Simulation summary

Task: estimate the harmonic transition-state theory on optB88-vdW//rev-vdW-DF2 result for dissociation of adsorbed cyclo[C(CH₃)CH₂CH₂CH₂CH₂] into cyclo[C(CH₃)CH₂CH₂CH₂CH]* and H* on Ir(100) (remark: the same calculation in rev-vdW-DF2 missed its lab check on barriers).
Answer: log10 of the forward rate constant in s⁻¹ (200 °C) 10.2, log10 of the forward rate constant in s⁻¹ (300 °C) 10.6, log10 of the forward rate constant in s⁻¹ (400 °C) 11.0 and log10 of the backward rate constant in s⁻¹ (300 °C, per site at unit coverages) 4.3